DFT-PBEsol gives ordered Mg<sub>0.25</sub>Zn<sub>0.75</sub>Se [Amm2, No. 38] an average ε<sub>∞</sub> of 6.280 and an isotropically averaged refractive index n(λ → ∞) of 2.506.